DFT results

With r2SCAN, we obtain for a Si dangling bond (backed by two Ge and one O) near the interface of HfO2/SiO2 on Si0.75Ge0.25(001) strained to Si (0.4 Å into the Si0.75Ge0.25 from interface 4, the lower (001) face of Si0.75Ge0.25 against SiO2, total charge 0, reaction: Si-H + H2S → Si-SH + H2) (remark: one path at one site in one model; not checked against measurements) an initial-state energy E<sub>IS</sub> referenced to the isolated neutral passivated dangling bond and H<sub>2</sub>S(g) of -0.48 eV and a transition state (TS) energy with the non-interacting neutral passivated defect and H<sub>2</sub>S gas molecule as the reference of 1.04 eV.